DFT results

ZnCs2Si (space group Cmcm) was studied in r²SCAN, where its directionally averaged hole effective mass (harmonic mean) equals 0.623 m0.
K2RbCsCl4 (space group P2/m) was studied in TPSS (remark: doubtful), where its directionally averaged hole effective mass (harmonic mean) equals 1.958 m0.